## alpha-gallium nitride, Cd dopant on a Ga site, 0 charge state, S = 1/2, symmetry close to Cs
r2SCAN on HSE06 geometries results
net spin on all the Cd atoms: 0.03 electrons
net spin on all the Ga atoms: -0.03 electrons
net spin on all the N atoms: 0.99 electrons